GaTe₄Y₅ in No. 15 by r2SCAN+rVV10 → B0 63 GPa
BiS₂SbSe₂ in No. 36 by r2SCAN+rVV10 → ρ 5.86 g/cc, formation energy with respect to competing phases 15 meV/atom, energy of cohesion 3.10 eV atom⁻¹
GeHg₄S₆ in No. 9, H interstitial defect (Hᵢ) by a hydrogen-like model (on r2SCAN+rVV10's band mass) (remark: a hydrogen-like estimate) → distance of the deepest charge transition level from the closer band edge 0.00 eV, EC − ED 0.00 eV
CeO₄₈Sn₁₆TcZr₆ in No. 143, (101̄1)-oriented surface by r2SCAN meta-GGA → E_surf 1.18 J/m2
Br₄CsPr in No. 125 by r2SCAN+rVV10, without spin-orbit coupling, averaged at 300 K, over all directions → average hole effective mass 2.83 m_e
Sc3HfZrCN4 in R3m by r2SCAN meta-GGA → total magnetic moment per atom 0.00 Bohr magnetons per atom
Pd7In in Fm-3m, (100) surface by DFT-LDA → E_surf 1.98 J/m2
La4YON4 in C2/m by DFT (PBEsol) → mean atomic volume 17.0 Å³/atom
Cl₅HTi₃ in No. 157 by rev-vdW-DF2 → ΔHf -1.39 eV atom⁻¹
zinc-blende beryllium selenide by diffusion Monte Carlo on cohesion (with LDA's fixed nodes, against r2SCAN+rVV10) → diffusion Monte Carlo correction to the cohesive energy -0.28 eV atom⁻¹
BCsI₄ in No. 216 by r2SCAN+rVV10 → total magnetic moment per atom 0.00 Bohr magnetons per atom
AlBe₃CuO₅ in No. 186 by TASK → calculated difference between the minimum direct gap and the fundamental gap with the TASK functional 0.00 eV
LaNi₄Sn₂ in No. 140, C interstitial defect (Cᵢ) by r2SCAN meta-GGA → binding energy of a single interstitial C atom -1.68 eV, effective volume of one added carbon atom 11.6 Å³, total magnetic moment of the cell with one extra C atom relative to the pristine cell 0.00 μ_B
Al₅GaO₉ in No. 12, (100)-oriented surface by the study of adsorption in HSE06 (starting from r2SCAN's structures) → hybrid-DFT (HSE06) adsorption energy for *F 2.49 eV
SSe₅ in No. 1, (112̄)-oriented surface by r2SCAN+rVV10 → E_surf 0.24 J/m2
Zr4V2W3Re3 in R-3m, (10-17) surface by r2SCAN meta-GGA → E_surf 3.09 J/m2
AuI (aurous iodide) in No. 63, (130)-oriented surface by r2SCAN+rVV10 (remark: perhaps lowered by a distortion) → E_surf 0.15 J/m2
N₁₅Y₁₃ in No. 65 by r2SCAN meta-GGA → mean atomic volume 15.4 Å³/atom
Ge₂SiVW₄ in No. 140, (110)-oriented surface by r2SCAN meta-GGA → work function 4.74 eV
Ca₂NF (calcium nitride fluoride) in No. 59, (001)-oriented surface by r2SCAN meta-GGA → IE (semilocal DFT) 1.94 eV, E_vac − E_CBM (semilocal DFT) -0.54 eV
Cl₃Mg₂S₂ in No. 2 by r2SCAN meta-GGA → ρ 1.94 g/cc, formation energy with respect to competing phases 80 meV/atom, energy of cohesion 3.44 eV atom⁻¹
FeNb₈Si₃ in No. 89 by r2SCAN meta-GGA → G 109 GPa, Young modulus 275 GPa
B₆Ge in No. 166 by r2SCAN meta-GGA → mean atomic volume 9.5 Å³/atom
Li4CdZnIn4Se4S6 in C2 by r2SCAN+rVV10 → B0 45 GPa